Calculated properties

formula  symmetry  system  functional  average volume per atom [Å3/atom]
PbSiGe2  P3m1  -1% biaxial strain in the (11-20) plane  DFT (PBE)  27.2